Computed values

## isolated slab with 8 metal-atom layers built from bulk ferroelectric Pca21 HfO2 in the (101) orientation, polar axis [001], substitutions of 2 Cl for one O, 1 per side per 36 Å², surfaces named by the polarization before relaxation
one-shot HSE06 on r²SCAN+rVV10 orbitals and geometries results
remark: not checked against measurements
polymorph energy of the bulk from which the slab was cut, measured from the monoclinic (P21/c) bulk: 71.9 meV per cation

## Pbcn Hf0.5Zr0.5O2 (010) slab in vacuum (6 cation layers), indexed with a = 4.9 Å, b = 5.7 Å, c = 5.2 Å, alternating Hf/Zr layers, coverage of 2 H2O per 26 Å² surface cell on each side
LDA on r²SCAN+rVV10 geometries results
remark: not checked against measurements
polymorph energy of the bulk from which the slab was cut, measured from the monoclinic (P21/c) bulk: 194.4 meV per cation

## freestanding (112)-oriented tetragonal ZrO2 (P42/nmc) thin film with a thickness of 8 cation layers, 2 adsorbed H2O per face per 37 Å² surface unit cell, indices based on a 3.6 × 3.6 × 5.2 Å unit cell
PBEsol on r²SCAN+rVV10 geometries results
remark: not checked against measurements
polymorph energy of the bulk from which the slab was cut, measured from the monoclinic (P21/c) bulk: 78.7 meV per cation